Calculated properties

At the PBE+D3(BJ) level, GaBAsSb (R3m) (remark: doubtful: it includes the strain energy of another functional's geometry) shows a heat of formation of 0.08 eV per atom. According to PBE, Ta<sub>2</sub>VC<sub>3</sub> (Immm, orthorhombic) has a heat of formation of -0.58 eV per atom. According to PBEsol, Cu4I3Cl (P-43m) has a heat of formation of -0.30 eV per atom. According to PBEsol, Ba<sub>2</sub>NbSnO<sub>6</sub> (P4/mmm, tetragonal) (remark: doubtful) has an electronic density of states near the Fermi level (within about 0.4 eV) of 0.202 states/eV per atom.